Simulation summary

* Sc$_{2}$RuZn$_{3}$ (No. 194): DFT (r2SCAN) unscreened plasma energy of free electrons 3.93 eV, least unscreened plasma energy over polarisations 3.77 eV, lowest plasmon 14.56 eV, plasmonic quality −ε1/ε2 at 633 nm 0.05, sunlight absorbed by an opaque piece 39 %, daylight through a 10 nm film 21 %
* Ti4IrIn (C2/m): DFT (r2SCAN) unscreened plasma energy of free electrons 3.10 eV, least unscreened plasma energy over polarisations 1.96 eV, lowest plasmon 15.04 eV, sunlight absorbed by an opaque piece 42 %, daylight through a 10 nm film 20 %, width of hyperbolic range 0.00 eV
* Y$_{3}$Pd$_{4}$Si$_{4}$ (No. 71): DFT (r2SCAN) unscreened plasma energy of free electrons 4.16 eV, least unscreened plasma energy over polarisations 3.67 eV, lowest plasmon 14.61 eV, plasmonic quality −ε1/ε2 at 633 nm 0.51, sunlight absorbed by an opaque piece 41 %, daylight through a 10 nm film 50 %
* Hf$_{3}$Rh$_{4}$Si$_{4}$ (No. 71): DFT (r2SCAN) unscreened plasma energy of free electrons 3.51 eV, least unscreened plasma energy over polarisations 2.48 eV, lowest plasmon 19.89 eV, sunlight absorbed by an opaque piece 48 %, daylight through a 10 nm film 23 %, width of hyperbolic range 0.00 eV
* Pd9Te4 (P21/c): DFT (r2SCAN) unscreened plasma energy of free electrons 1.57 eV, least unscreened plasma energy over polarisations 1.40 eV, lowest plasmon 16.20 eV, plasmonic quality −ε1/ε2 at 633 nm 0.34, sunlight absorbed by an opaque piece 40 %, daylight through a 10 nm film 31 %
* NbW$_{2}$B$_{4}$ (No. 71): DFT (r2SCAN) unscreened plasma energy of free electrons 6.35 eV, least unscreened plasma energy over polarisations 5.89 eV, plasmonic quality −ε1/ε2 at 633 nm 0.57, sunlight absorbed by an opaque piece 30 %, daylight through a 10 nm film 19 %, width of hyperbolic range 0.00 eV
* SrMgPdSn$_{2}$ (No. 129): DFT (r2SCAN) unscreened plasma energy of free electrons 4.34 eV, least unscreened plasma energy over polarisations 3.42 eV, lowest plasmon 11.76 eV, sunlight absorbed by an opaque piece 42 %, daylight through a 10 nm film 35 %, width of hyperbolic range 0.00 eV
* Rh$_{3}$InAl$_{2}$ (No. 123): DFT (r2SCAN) unscreened plasma energy of free electrons 5.06 eV, least unscreened plasma energy over polarisations 4.87 eV, lowest plasmon 19.27 eV, sunlight absorbed by an opaque piece 45 %, daylight through a 10 nm film 29 %, width of hyperbolic range 0.00 eV
* Ba$_{2}$MgPd$_{2}$ (No. 12): DFT (r2SCAN) unscreened plasma energy of free electrons 2.49 eV, least unscreened plasma energy over polarisations 2.32 eV, lowest plasmon 7.16 eV, plasmonic quality −ε1/ε2 at 633 nm 0.07, sunlight absorbed by an opaque piece 47 %, daylight through a 10 nm film 39 %
* BaAuSn2Ge (I4mm): DFT (r2SCAN) unscreened plasma energy of free electrons 4.57 eV, least unscreened plasma energy over polarisations 2.12 eV, lowest plasmon 11.45 eV, sunlight absorbed by an opaque piece 40 %, daylight through a 10 nm film 18 %, width of hyperbolic range 0.00 eV
* TaCuSi$_{2}$ (No. 129): DFT (r2SCAN) unscreened plasma energy of free electrons 2.36 eV, lowest plasmon 20.15 eV, sunlight absorbed by an opaque piece 48 %, daylight through a 10 nm film 16 %, width of hyperbolic range 0.00 eV, mean interband ε2 from 800 to 2500 nm 22
* Ca$_{5}$PdAu$_{2}$ (No. 55): DFT (r2SCAN) unscreened plasma energy of free electrons 3.05 eV, least unscreened plasma energy over polarisations 2.44 eV, lowest plasmon 10.42 eV, plasmonic quality −ε1/ε2 at 633 nm 1.1, sunlight absorbed by an opaque piece 35 %, daylight through a 10 nm film 46 %